Calculated properties

aqueous cleavage of the Si-H bond of Si(SiH3)(CH3)(OH)-H (a cluster model of silicon with carbon) by HF, 3 further explicit waters, etchant at 1 mol/L, associative path; r2SCAN-D4/SMD//B3LYP-D4 (remark: this method missed its lab check); Gibbs energy of activation at 25 °C taken as the largest increase from the reactants or any preceding minimum 63.0 kJ mol⁻¹; log10 of the Eyring rate constant per bond (s⁻¹) at 25 °C and 1 M etchant 1.7
cubic CdTe (F-43m, no. 216), slip by 1/2[1-10] on (111), in the shuffle set, under 3% tensile strain along the plane's normal, counting the work against that constant stress; PBEsol on r2SCAN geometries (remark: not checked against measurements); unstable stacking energy, atoms relaxed laterally as well as along the fault normal 438 mJ/m²
the reaction Ir(MeCp)(cod)* + O* → Ir(cod)* + cyclo[C(CH3)(O)CHCHCHCH]* on Ir(111), cod: 1,5-cyclooctadiene; r2SCAN+rVV10//rev-vdW-DF2 (remark: the same calculation in rev-vdW-DF2 missed its lab check; the path may rise further; only an estimate, as no saddle converged); reaction barrier referenced to the separately adsorbed reactants 0.44 eV
O_i defect in amorphous In-Ga oxide, cation ratio In:Ga = 1:1, at a site where it rests at charge 0 as a peroxide ion, with O bonded to Ga at 1.93 Å, Ga at 1.94 Å, and O bonded to Ga at 1.98 Å, In at 2.15 Å; r2SCAN meta-GGA (remark: a learned potential made the glass; not checked against measurements, and a related check on crystals missed; a single hole may be bound too weakly; one site in one model; includes a lasting rearrangement of the glass); acceptor level (0/-1) below Ec 1.33 eV; double acceptor level (-1/-2) below Ec 1.07 eV; acceptor level (0/-1) above Ev 0.41 eV; double acceptor level (-1/-2) above Ev 0.68 eV
gas-phase reaction TaMe5 → TaMe4 + Me; a collision-limit estimate on ωB97M-V//PBE0-D3(BJ) (remark: not checked against measurements); upper bound on log10(k∞/s⁻¹) at 200 °C -6.2; upper bound on log10(k∞/s⁻¹) at 300 °C -1.7; upper bound on log10(k∞/s⁻¹) at 400 °C 1.4
Ru at the Σ7 (321)[-111] symmetric tilt grain boundary in bcc Mo, one solute atom per 0.93 nm²; r2SCAN meta-GGA (remark: this method missed its lab check); segregation energy at the most stable site, relative to a substitutional site in bulk Mo (negative = favorable segregation) -0.98 eV
amorphous InGaZnO4 quenched at 270 K/ps, In atom (bonded to 6 O at 2.10 to 2.45 Å), defect-free, quenched sample 6; r2SCAN with semicore states (remark: such values missed their lab check, which had only other elements; a learned potential made the glass); C_Q(¹¹⁵In) -264 MHz
Ti_4 cluster adsorbed on Co(0001), unreacted with the surface; r2SCAN+rVV10 (remark: this method missed its lab check; its magnetic state differs between methods); energy of the heaped or upright form less the flat-lying form 2.19 eV